FeOs (100) surface (space group Pm-3m, cubic) by r²SCAN → electron work function 4.4 eV
Sr2Ca3V3O13 (space group P63/m, hexagonal) by r²SCAN+U → bulk modulus B 82 GPa
Ti13Pt19N6 (space group Pm-3m, cubic) by PBEsol → shear modulus 108 GPa, Young modulus 284 GPa
BaHf9N12 (space group C2/m, monoclinic) by r²SCAN+rVV10 → net magnetic moment μ 0.0 Bohr magnetons per atom
Rb2Na (space group P63/mmc, hexagonal) by HSE06 → theoretical VBM–CBM gap 0.0 eV
strontium peroxide (space group I41/acd, tetragonal) by r²SCAN → mass per unit volume 4.65 g/cm3, formation energy ΔE_cp relative to the most competing phases 71 meV per atom, atomization energy per atom 4.52 eV atom⁻¹; vs observed: SrO2 (tetragonal, I4/mmm): density = 4.71 g/cm³ (X-ray density)
CeZr6Sn16TcO48 (space group P3, trigonal) by r²SCAN → mean atomic volume 12 A^3/atom
K4Ga2O3(O2)2 (space group P-1) by r²SCAN → bulk modulus B 36 GPa
TlSr2OsMo2O12 (space group C2/c) by r²SCAN → bulk modulus B 46 GPa
BiZnO2F (space group P4mm) by r²SCAN+D4 → net magnetic moment μ 0.0 Bohr magnetons per atom
Dy16O23(O2) (space group P1, triclinic) by HSE06 (remark: 4f levels left out) → theoretical E_g (direct) 5.55 eV, theoretical fundamental gap including spin–orbit effects 5.44 eV
FeSi-type ruthenium monosilicide (space group P213, cubic), anion: Si by r²SCAN → hydrolysis energy (forming SiH4) -0.44 eV per H₂O